r²SCAN+D3(BJ) run on Sc3CdGa2 (P4/mmm) finished: DOS within ~0.2 eV of E_F = 0.543 states/eV per atom
vdW-DF2 run on ZrVBr6 (P-31m) finished: magnetic moment per atom = 0.00 μB per atom
HISS run on CdLaYAl (F-43m) finished: mean atomic volume = 27.2 Å3/atom
r²SCAN+D3(BJ) run on TeSe2 (C2), -2% uniaxial strain parallel to [010] (remark: without LO-TO splitting) finished: ω_max(Γ) = 200 cm^-1
HSE06 run on NaAgSe (P63/mmc) finished: calculated E_gap = 0.66 eV
PBEsol run on CaF2-type cobalt disilicide (remark: without LO-TO splitting) finished: ω_max(Γ) = 343 cm^-1
MS1 run on InGaSb2 (Pmc21) (remark: doubtful: it includes the strain energy of another functional's geometry) finished: E_form = -0.11 eV per atom
HSE06+D3(BJ) run on HfTiSe2Te2 (Pm) finished: DOS within ~0.2 eV of E_F = 0.184 states/eV per atom
rVV10 run on TiPt2Se5Te (Cm), under 6 GPa pressure finished: mean atomic volume = 21.5 Å3/atom
PET-OMAD-S (machine-learned potential) run on TiPdPb (F-43m) (remark: without LO-TO splitting) finished: ω_max(Γ) = 198 cm^-1
TPSS run on Nb4C2SeSTe2 (Cm) finished: DOS within ~0.4 eV of E_F = 0.271 states/eV per atom
r²SCAN+D3(BJ)-ATM+SOC run on Ga2TaAsO8 (Cmmm), -3.6% (010) biaxial strain finished: calculated minimum vertical band gap = 2.416 eV
non-SCC DFTB (tight binding) run on 15R-silicon carbide (R3m), -0.8% uniaxial strain parallel to [11-20] (remark: without LO-TO splitting) finished: ω_max(Γ) = 810 cm^-1; vs measured: unstrained SiC (15R, R3m): highest zone-centre phonon 965 cm⁻¹ (Raman)
BEEF-vdW run on Nb2AsP (Cm) finished: E_form = -0.81 eV per atom
HSE06+D3(BJ) run on Sn2TiSe6 (R-3) (remark: without LO-TO splitting) finished: ω_max(Γ) = 284 cm^-1
HSE06 run on K2NaI2Br (Immm) finished: calculated E_gap = 4.85 eV
HSE06 run on WSTe (C2/m) finished: calculated E_gap = 0.00 eV
HSE06 run on BaCaAg2Sn2 (Imm2), -2.25% (100) biaxial strain finished: mean atomic volume = 27.0 Å3/atom
LAK run on TiSiC2 (P63mc), -1.5% biaxial strain in the (10-10) plane finished: calculated E_gap = 1.35 eV
PET-OMAD-S (machine-learned potential) run on W2CuCS2 (P3m1) (remark: doubtful: the cell is unstable against strain in DFT) finished: elastic stiffness constant C44 = 58.53 GPa, Poisson's ratio (Voigt–Reuss–Hill average) = 0.410
SevenNet-l3i5 (machine-learned potential) run on SrLuZn2Ga2 (P-3m1) finished: E_form = -0.49 eV per atom
optB88-vdW run on In2Al2P3As (Cmm2) finished: calculated E_gap = 1.27 eV
PBEsol run on BaPdNiAl (R3m) finished: elastic stiffness constant C13 = 31.46 GPa, elastic stiffness constant C33 = 88.53 GPa, elastic stiffness constant C44 = 14.60 GPa, free-carrier plasma energy averaged over all directions = 4.326 eV, bare in-plane plasma frequency ω_p,ab = 4.984 eV, orientation-averaged ρλ product = 13.95 10⁻¹⁶ Ω m²
HSE12 run on NaScS2 (P-3m1) finished: calculated minimum vertical band gap = 4.029 eV